CS2 (P4_2/mnm), at 2 GPa; r²SCAN+rVV10; mean electron effective mass 0.86 electron masses
C14H12N2S4 (P-1); rVV10 (remark: doubtful); mean electron effective mass 1.33 electron masses
LiBSe2 (I-42d); DFT (r2SCAN); mean electron effective mass 0.40 electron masses
SrMoO4 (I4/mcm); DFT-PBEsol; mean electron effective mass 1.11 electron masses
Zr3TiSe8 (P-43m); DFT (r2SCAN) (remark: doubtful); mean electron effective mass 0.69 electron masses
C7H3IN4 (P2_1), at 1.5 GPa; HISS; mean electron effective mass 3.72 electron masses
C28F14S2 (P-1); DFT (LDA) (remark: doubtful); mean electron effective mass 6.61 electron masses
MnZnGa4O8 (F-43m); DFT (r2SCAN); mean electron effective mass 0.25 electron masses
Cs2CoSeSF (Cm), +1% uniaxial strain along [11-20]; hybrid DFT (HSE06) (remark: doubtful); mean electron effective mass 0.75 electron masses
C2H2Cl4 (P2_1/c); DFT (LDA) (remark: doubtful); mean electron effective mass 5.27 electron masses
CsRbAg6Te4 (C2/m); DFT-PBEsol; mean electron effective mass 0.66 electron masses
Ga4TeSe3 (P6_3mc), +1.5% uniaxial strain along [1-100], other dimensions held; DFT (LDA) (remark: doubtful: the gap is so narrow that the bands may be inverted); mean electron effective mass 0.06 electron masses
C10H8ClNO2S (P-1); HISS (remark: doubtful); mean electron effective mass 3.76 electron masses
BaSrPb4O6 (Amm2), on the lattice of BaSrSn4O6; DFT-PBEsol; mean electron effective mass 0.28 electron masses
Ag3BrI2 (Imm2); DFT-PBEsol; mean electron effective mass 0.16 electron masses
TlGaF6 (R-3), +3% biaxial strain in the (0001) plane, other dimensions held; GLLB-SC; mean electron effective mass 0.63 electron masses
Ge4SeTe3 (Pm), +1.6% uniaxial strain along [100], other dimensions held; r²SCAN+rVV10 (remark: doubtful: the cells may differ in a second way, such as a distortion that only some of them made, so their differences needn't come from the stated change); mean electron effective mass 0.16 electron masses
brownmillerite Sr2In2O5 (Ima2), -0.8% biaxial strain in the (100) plane; DFT (r2SCAN); mean electron effective mass 0.32 electron masses
NaInO2 (I-42d); DFT-PBEsol; mean electron effective mass 0.30 electron masses
rhombohedral LaCrO3, +1.5% biaxial strain in the (10-10) plane; mBJ (remark: doubtful); mean electron effective mass 1.37 electron masses
In2Ga2Al3P7 (R3m); DFT (r2SCAN); mean electron effective mass 0.39 electron masses
BI3 (P63/m); rev-vdW-DF2 (remark: doubtful: two programs disagree under rev-vdW-DF2); mean electron effective mass 1.54 electron masses
MgLi2SiS4 (I-42m); DFT-PBEsol; mean electron effective mass 0.53 electron masses
C3H12AlN (R3m); HSE06+D3(BJ); mean electron effective mass 1.70 electron masses
KHSeO3 (P-1); DFT (r2SCAN); mean electron effective mass 1.44 electron masses
MgTl2CdF6 (P4/mmm); GAM; mean electron effective mass 0.53 electron masses
Al4Se4BrClI2 (P1); rev-vdW-DF2 (remark: doubtful: it relaxed to a cell whose proportions differ from the given one's by over 8%); mean electron effective mass 0.40 electron masses
C2H12Ga2N2 (P2_1/c), at 8 GPa; TM; mean electron effective mass 1.19 electron masses
CuAlTe2 (Pmn2_1); SG4 (remark: doubtful: the gap is so narrow that the bands may be inverted); mean electron effective mass 0.08 electron masses
Y4HfSi3O14 (R-3m); DFT (r2SCAN); mean electron effective mass 0.99 electron masses
Cs2Ag2HfS4 (C222), on the lattice of Cs2Na2HfS4; DFT-PBEsol; mean electron effective mass 0.36 electron masses
GaAl4Sb5 (I-4m2); DFT (r2SCAN); mean electron effective mass 0.17 electron masses